DFT results

The (100) surface of YSc4N5 (space group I4/m) (14.4 Å film) was studied in PBEsol, where its calculated E$_g$^dir equals 0.531 eV.
Within HSE12, monoclinic YInSe$_3$(100) (space group P2$_1$/m) (7.0 Å thick film) is found to have a calculated E$_g$^dir of 3.087 eV.
When bulk As2Se3 (phase not stated) is measured, the smallest direct gap is 2.2 eV (single crystal, optical absorption and photoconduction). Within evGW0@PBEsol, a sheet of As2Se3 (space group P-3m1) (2 layers) is found to have a calculated E$_g$^dir of 1.155 eV.
A sheet of CuAsSe2 (space group Pnma) (2 layers) was studied in r2SCAN+rVV10 (remark: doubtful: the gap is so narrow that the bands may be crossed or inverted), where its calculated E$_g$^dir equals 0.221 eV.
Within HSE06, GeSi5 (space group P2/c) is found to have a calculated E$_g$^dir of 1.077 eV.
Within HSE06, orthorhombic MgCdZnTe$_3$(010) (space group Imm2) (6.7 Å thick film) is found to have a calculated E$_g$^dir of 2.573 eV.
cubic Cs$_2$ThCl$_6$(111) (space group Fm-3m) (12.3 Å thick film) was studied in HSE06, where its calculated E$_g$^dir equals 6.676 eV.
Within r2SCAN, orthorhombic ordered AlP$_{0.5}$As$_{0.5}$ (space group Pmn2$_1$) is found to have a calculated E$_g$^dir of 2.008 eV.
Within GW (G0W0@PBE), orthorhombic KLiO (space group Cmce) is found to have a calculated E$_g$^dir of 4.142 eV.
Within HSE06+D3, an ultrathin sheet of rhombohedral Sc$_2$CF$_2$ (space group R-3m) (layer count 3) is found to have a calculated E$_g$^dir of 2.408 eV.
Within optB88-vdW, an ultrathin sheet of hexagonal YHBrI (space group P6$_3$mc) (1-layer) is found to have a calculated E$_g$^dir of 3.572 eV.
Within PBEsol, a film with its surfaces parallel to the (001) planes of CuBiO$_3$ (approximately 13 Å thick, indexed in the ordered unit cell, with Sb on the outermost Bi sites) is found to have a calculated E$_g$^dir of 0.380 eV.
monoclinic KAg$_3$Te$_2$ (space group C2/m) was studied in PBEsol+D3, where its calculated E$_g$^dir equals 0.249 eV.
An ultrathin sheet of rhombohedral boron monoselenide (space group R3m) (layer count 4) was studied in HISS, where its calculated E$_g$^dir equals 4.317 eV.
Within HSE06+D3, rhombohedral Te$_2$As$_2$S (space group R-3m) is found to have a calculated E$_g$^dir of 1.059 eV.
Within WC, rhombohedral YGaSe$_2$ (space group R-3m) is found to have a calculated E$_g$^dir of 1.437 eV.